At the WC level, the (110) surface of Li3In (space group Fm-3m) (7.0 Å film) shows a WF of 3.48 eV.

According to PBEsol, the (11-20) surface of PbSnSe2 (space group R-3m) (8.5 Å film) has a surface energy γ of 0.33 J m-2.

At the GFN1-xTB (tight binding) level, cubic ordered Si0.375Ge0.625 (space group P-43m, #215) shows a polycrystalline shear modulus in the Voigt-Reuss-Hill approximation of 37.71 GPa, an E_Hill of 96.70 GPa, a mixing energy relative to Ge and Si in the Fd-3m structure of -46.41 meV per atom, a Poisson's ratio (Voigt–Reuss–Hill average) of 0.282, a calculated Vickers hardness (empirical relation) of 5.695 GPa and a longitudinal sound velocity vl (polycrystalline) of 5.598 km/s.

At the PBEsol level, a thin film exposing the (10-10) face of CsY (about 8 Å thick, with Rb for the outermost Cs) shows an average distance from each atom to its closest neighbor of 3.489 Å, a thickness excluding van der Waals radii of 8.064 Å and a nearest-neighbor distance between a substituted site and the rest of the film of 4.487 Å.